Computed values

Within r2SCAN+U, neutral V_O in Ni2GeO4 (space group Fd-3m, #227) is found to have a vacancy-induced Δμ_tot of 0.00 Bohr magnetons. Within DFT (r2SCAN), neutral V_O in TaZnBa2O6 (space group Fm-3m, #225) is found to have a vacancy-induced Δμ_tot of -2.52 Bohr magnetons. A neutral Ni vacancy in MoNiPd (space group Pmmn) was studied in DFT (r2SCAN), where its vacancy-induced Δμ_tot equals 0.00 Bohr magnetons. Neutral V_In in In4HgMgSe8 (space group Pm, #6) was studied in r2SCAN+rVV10, where its vacancy-induced Δμ_tot equals 0.00 Bohr magnetons. Neutral V_Cu in Mo3WCu8Te16 (space group P-4m2, #115) was studied in r2SCAN+rVV10, where its vacancy-induced Δμ_tot equals 0.00 Bohr magnetons. Within DFT (r2SCAN), a neutral O vacancy in Sr2HfTaO6 (space group P21/c) is found to have a vacancy-induced Δμ_tot of 1.26 Bohr magnetons. Neutral V_Cu in enargite-type Cu3PSe4 was studied in DFT (r2SCAN), where its vacancy-induced Δμ_tot equals 0.00 Bohr magnetons. Neutral V_Ba in AuBaSi (space group P6_3/mmc, #194) was studied in DFT (r2SCAN), where its vacancy-induced Δμ_tot equals 0.00 Bohr magnetons. Neutral V_N in Mg3AsN (space group Cmcm, #63) was studied in DFT (r2SCAN), where its vacancy-induced Δμ_tot equals 0.00 Bohr magnetons. Within DFT (r2SCAN), neutral V_Pt in Al2PtIr2Ta3Sb (space group I-4m2, #119) is found to have a vacancy-induced Δμ_tot of 0.00 Bohr magnetons. Within DFT (r2SCAN), neutral V_S in Ca10As2S7 (space group Cmc2_1, #36) is found to have a vacancy-induced Δμ_tot of 0.00 Bohr magnetons. Within DFT (r2SCAN), a neutral O vacancy in Tl2Ag5O6 (space group P-31m) is found to have a vacancy-induced Δμ_tot of 0.00 Bohr magnetons. Within DFT (r2SCAN), neutral V_O in Pa2PrO6 (space group P-3m1, #164) (remark: 4f moments left out) is found to have a vacancy-induced Δμ_tot of 0.23 Bohr magnetons. Within DFT (r2SCAN), a neutral O vacancy in Ni5Ta3O12 (space group P1) is found to have a vacancy-induced Δμ_tot of 0.00 Bohr magnetons. Neutral V_Mg in RuMg2Si2 (space group C2/m, #12) was studied in DFT (r2SCAN), where its vacancy-induced Δμ_tot equals 0.00 Bohr magnetons. Within DFT (r2SCAN), neutral V_O in Ga6Ag5O12 (space group I-4, #82) is found to have a vacancy-induced Δμ_tot of -1.66 Bohr magnetons.